With DFT (r2SCAN), we obtain for NbMnFeSn (F-43m) a Sn 5s electron count per atom (filled states) of 1.3, a centre of gravity of the occupied Sn 5s states with respect to the Fermi energy of -8.92 eV, a Sn 5p electron count per atom (filled states) of 3.1 and a centre of gravity of the occupied Sn 5p states with respect to the Fermi energy of -3.97 eV.
Calculations on BiBr3 (C2/m) with r²SCAN+rVV10 yield a Bi 6s electron count per atom (filled states) of 2.0, a centre of gravity of the occupied Bi 6s states with respect to the top of the valence band of -9.33 eV, a Bi 6p electron count per atom (filled states) of 2.0, a Br 4p electron count per atom (filled states) of 5.3 and a centre of gravity of the occupied Br 4p states with respect to the top of the valence band of -1.53 eV.
With DFT (r2SCAN), we obtain for BaMgIn2Ga (I-4m2) a Ga 4s electron count per atom (filled states) of 1.2, a centre of gravity of the occupied Ga 4s states with respect to the Fermi energy of -6.19 eV, a Ga 4p electron count per atom (filled states) of 2.4 and a centre of gravity of the occupied Ga 4p states with respect to the Fermi energy of -2.70 eV.
With DFT (r2SCAN), we obtain for Ti2V3W2 (R-3m) a Ti 3d electron count per atom (filled states) of 2.9, a centre of gravity of the occupied Ti 3d states with respect to the Fermi energy of -1.59 eV, a V 3d electron count per atom (filled states) of 3.9, a centre of gravity of the occupied V 3d states with respect to the Fermi energy of -1.56 eV, a W 5d electron count per atom (filled states) of 5.1 and a centre of gravity of the occupied W 5d states with respect to the Fermi energy of -2.18 eV.